diamond-cubic Ge in Fd-3m, interstitial Ta, in the lowest form on its migration path
functional: DFT (r2SCAN)
remark: this method missed its lab check
lowest principal value of the elastic dipole tensor for q = +1, E_F = E_VBM (positive = expansive): 6.2 eV
second-largest principal value of the elastic dipole tensor P_ij at q = +1 with the Fermi level at the valence band edge (positive sign for expansion): 7.7 eV
highest principal component of the elastic dipole tensor, P_max (charge state +1, Fermi level at the valence band maximum, positive for expansion of the host): 7.7 eV

interstitial C at the asymmetric 64° grain boundary (8 -9 1 12)/(3 2 -5 -18) in hcp Ru, site ranked 101 of 106 from the most stable by a learned potential, 0.8 solute atoms per nm²
functional: RPBE
remark: not checked against measurements
solute segregation energy with respect to the most stable solute site in bulk Ru (negative for attraction): 0.72 eV

a Se vacancy with added 2 F near the interface of amorphous HfO2 on monolayer WSe2, 1.6 Å into the monolayer WSe2 from interface 1
functional: HSE06+D3(BJ)
remark: one site in one model; this method missed its lab check
CTL (0/-1) referenced to the VBM of single-layer WSe2: 0.99 eV
CTL (-1/-2) referenced to the VBM of single-layer WSe2: 1.58 eV

a-Si3N4 surface bearing 4.3 NH2 groups and 4.3 NH groups per nm², dicarbonyl(methylcyclopentadienyl)(nitrosyl)molybdenum adsorbed on a full inhibitor layer of acetic acid (bound by AcOH + NH2* → C2H3O2* + NH3; 4.3 per nm²), 1.16 nm² supercell, gas pressure 10 Pa
functional: transition-state theory on optB88-vdW//r2SCAN+rVV10
remark: not checked against measurements; one patch of a glass that a learned potential made; the slab has a lower form; with estimated vibrations
log10 of the fractional coverage of physisorbed or chemisorbed intact molecules in equilibrium with the gas at 250 °C, not counting reactions: -4.5

a-InGaZnO4 model prepared by cooling at 270 K/ps, O atom (bonded to 1 In and 2 Ga at 1.85 to 2.15 Å), defect-free, melt-quenched sample 1
functional: DFT (r2SCAN)
remark: such values missed their lab check; a learned potential made the glass
¹⁷O quadrupolar coupling constant C_Q: 6.42 MHz
η_Q: 0.39

oxidative attack by aqueous H2O2 on the Ge–H bond of the Ge model cluster GeH(GeH3)2-H, 4 extra explicit waters, c(etchant) = 1 mol/L, oxidation in one step
functional: B3LYP-D4/C-PCM
remark: this method missed its lab check; B3LYP-D4 and ωB97M-V disagree, so the saddle may be misplaced; ωB97M-V's barriers for Ge and SiGe are far above those from measured etch rates
free energy difference at 25 °C between the two points that fix the ωB97M-V barrier (upper minus lower): 115.2 kJ/mol

ordered Hf0.5Zr0.5O2 in P-1, Au_{Hf} defect, alloy with ordered site occupancies
functional: DD-RSH-CAM
spectral width of the emission at room temperature (h⁺ capture, initial q = -2): 0.77 eV

gas-phase reaction TiCl4 → TiCl3 + Cl
functional: ωB97M-V//PBE0-D3(BJ)
reaction enthalpy at 298 K: 351.7 kJ/mol

non-crystalline SiCN hydrogenated to 39 at.% H (cell formula Si36N22C28H54), reaction Si-CH3 + H2 → Si-H + CH4 of one molecule with one Si-CH3 bond, for one 1.87 Å Si–C bond selected for low transition-state energy, attacked Si coordinated by 2 N and 2 C, leaving C by 3 H and 1 Si, at 109°, 110° and 114° to the breaking bond
functional: r2SCAN on r2SCAN+rVV10 geometries
remark: not checked against measurements; the glass is a bond-switching model
pre-reactive complex energy relative to the separated reactants (free molecule and empty glass): 0.00 eV

bare Pnma-NiSi(010) (shortest cell edge along b), surface Ni atom (bonded to 6 Si, and to Si of the adsorbate; 1.3 Å below the adsorbate-free surface's top heavy atom) beside reacted SiH2 (split into SiH (on Ni and Si) and H (on Ni)), adsorbed at a surface density of 0.89 × 10¹⁴ per cm²
functional: RPBE ΔSCF on r2SCAN+rVV10 geometries
remark: its lab check passed, but had no case like this; the thin slab distorts; the surface is metastable, as it has a lower form; its calibration, in a metal, may not carry over; other products may be lower
Fermi-referenced Ni 2p3/2 XPS binding energy calibrated to a single measured peak: 853.36 eV

amorphous SiO2 with 4.1 OH per nm², reaction O-H* + Ru(EtCp)2 → O-Ru(EtCp)* + EtCpH (Ru(EtCp)2 = bis(ethylcyclopentadienyl)ruthenium) at a full inhibitor layer of butyl(dimethylamino)dimethylsilane (bound by SiMe2(nBu)(NMe2) + H* → SiC6H15* + C2H7N; 2.1 per nm²), 1.45 nm² cell
functional: HSE06-D3(BJ)//r2SCAN+rVV10
remark: not checked against measurements; an unconfirmed saddle; one patch of a glass that a learned potential made; the slab has a lower form
TS energy relative to separated reactants: 2.15 eV
reaction barrier from the adsorbed state: 2.93 eV

shorted PbTiO3-based FeCAP (P4mm phase, (001) orientation) with Pt(001) electrodes, 17 cation planes thick, ending in PbO, fcc Pt strained to fit the film, abrupt single-domain model, with Ca in place of all the outermost cations at its top interface
functional: r2SCAN+rVV10
remark: not checked against measurements; carriers spilled into the film in r2SCAN+rVV10, so barriers and fields reflect a pinned band edge, not the interface; such voltages were far off in lab checks, mostly with the wrong sign
built-in potential difference at zero D field (electron SBH, top minus bottom): -0.62 V

binding of the H2PO2⁻ anion to [Zn(H2O)6]²⁺ yielding [Zn(H2PO2)(H2O)5]⁺ + H2O in water, ligand, in any protonation state: hypophosphite
functional: LC-ωPBE-D3(BJ)/SMD//B3LYP-D4 with no outer waters
remark: the same calculation in ωB97M-V/SMD missed its lab check; the method's mean absolute error on like measurements is 8.8 log units
log₁₀ K_bind (25 °C): 6.4

a single Cl adatom on bare β-Mo2N(001)
functional: transition-state theory on RPBE with rev-vdW-DF2's prefactor
remark: the same calculation in r2SCAN+rVV10 missed its lab check on barriers; only a scale, as the barrier is under 3 kT
hopping rate per path in the second easiest direction at 400 °C: 1.6e+11 s⁻¹

amorphous In-Ga-Zn oxide (In:Ga:Zn = 1:2:1), O atom (of a hydroxyl; neighbours Ga at 1.85 Å (which has 4 O), Zn at 1.95 Å (4 O); H at 1.008 Å; 1.01 Å from the defect) at interstitial H (charge -1; as a hydroxyl; nearest metals Zn at 2.4 Å, Ga at 2.5 Å, Zn at 2.6 Å, Ga at 2.7 Å and Zn at 2.7 Å)
functional: r2SCAN ΔSCF
remark: a learned potential made the glass; it may ionize in a larger cell; metals trap two of the electrons, and in HSE06 such forms are almost never as stable as charge +1; without the cell's charged background, about 0.2 eV higher per unit of positive charge
core-electron binding energy shift ΔCEBE of O 1s from the O mean in the defect-free film: 0.38 eV

4H-SiC in P63mc, interstitial H, 4H polytype, charge +1, Cs symmetry, local vibrational mode: the 2nd highest of 3, a bend or wag of H across its bond to C
functional: DFT (r2SCAN)
remark: may lie within the host's longitudinal optical band
proportion of the vibrational mode's kinetic energy localised on the hydrogen of the defect: 0.60
mode kinetic energy fraction on the larger contributor of 2 nearby Si atoms: 0.08
fraction of the mode's kinetic energy on a C atom 1.11 Å from the defect's H atom: 0.06
squared amplitude of the normalized mass-weighted eigenvector on a nearby Si atom (smaller value of 2 such atoms): 0.06
polar angle θ of the displacement relative to c (defect H): 85 °

H-terminated 4H-SiC(000-1), neutral S atom on C's site, 0.98 nm² supercell
functional: r2SCAN+rVV10
remark: this method missed its lab check; a state is metallic, and so sensitive to the k-mesh
segregation energy from the fifth atomic layer to the top atomic layer, with that site's H gone to the gas as ½ H2 (negative if favourable): -2.40 eV

elementary step CH3OH* → CH2OH* + H* at the Al/Ni-terminated (110) surface of NiAl
functional: optB88-vdW//rev-vdW-DF2
remark: not checked against measurements
reaction energy with each species adsorbed separately: 0.61 eV

Ge dangling bond back-bonded to two Ge and one O near the Al2O3/Ge(001) interface, 0.8 Å inside the Ge from interface 1, where its top (001) surface meets Al2O3
functional: hybrid DFT (HSE06)
remark: one site in one model; this method missed its lab check
isotropic 73Ge hyperfine parameter at the most spin-polarized atom in charge state 0: -124.1 MHz

monoclinic HfO2 in P21/c, C on O's site next to Si on Hf's site, charge +3, at a 3-fold site of O, C1 symmetry, local vibrational mode: the 2nd highest of 2, mainly a stretch of O-C
functional: DFT (r2SCAN)
remark: its lab check passed, but had no case like this
¹²C→¹³C isotope shift of the harmonic frequency for the defect's C atom: -27.6 cm-1
isotopic shift Δν in the harmonic approximation (³⁰Si relative to ²⁸Si at the Si atom of the defect): -0.9 cm-1
Δω_harm (¹⁶O → ¹⁸O at an O site 1.39 Å from the defect C): -13.7 cm-1

N2 adsorbed on bare CoSi2(111), ending in a Si-Co-Si trilayer, coverage 0.91 per nm², intact
functional: RPBE
length of the shortest adsorbate-to-surface N-Co bond: 1.83 Å

diamond cubic Si, Al_{Si}–V_{Si} center, spin magnetic moments of 0 and 1 μB in charge states +1 and 0, respectively
functional: DFT (r2SCAN)
remark: such values missed their lab check
energy released on relaxing charge state +1 from the equilibrium geometry of charge state 0 to its own: 0.02 eV
S_HR in charge state +1, from the geometry of charge state 0: 0.80
ħω_eff, charge state q = +1, along the +1/0 configuration coordinate: 26 meV
energy released on relaxing charge state 0 from the equilibrium geometry of charge state +1 to its own: 0.02 eV
S_HR in charge state 0, from the geometry of charge state +1: 0.79
ħω_eff, charge state q = 0, along the +1/0 configuration coordinate: 26 meV

amorphous gallium-zinc oxide (1:5 Ga:Zn), Zn atom (neighbours O at 1.95, 1.98, 2.03 and 2.13 Å; nearest metal Zn at 2.87 Å; 3.05 Å from the defect) at an O vacancy (charge +1; the missing O was bonded to 4 Zn; nearest metals Zn at 1.8 Å, Zn at 2.3 Å, Zn at 2.5 Å, Zn at 2.7 Å and Zn at 3.1 Å)
functional: LAK on r2SCAN geometries
remark: not checked against measurements; a learned potential made the glass; it may ionize in a larger cell; the isotropic part lacks core polarization; this form is never the stable one in HSE06
Fermi contact term a_iso for ⁶⁷Zn: 21.6 MHz
smallest-magnitude ⁶⁷Zn A-tensor principal component: 19.4 MHz
intermediate-magnitude principal value of the ⁶⁷Zn hyperfine tensor: 20.5 MHz
largest-magnitude principal component of the zinc-67 hyperfine interaction: 25.0 MHz

Pd_6 cluster on the clean W-terminated WC(0001) surface, most stable three-dimensional or standing geometry
functional: r2SCAN+rVV10
shortest Pd-Pd distance in the cluster: 2.58 Å
shortest distance to a surface W atom: 2.59 Å
Bader net charge on the supported cluster (positive = electron-deficient): -2.47 e
Hirshfeld net spin population N↑ − N↓ of the cluster: 0.0 μB
adhesion energy of the cluster to the support, without cluster relaxation energy (positive = attractive): 17.55 eV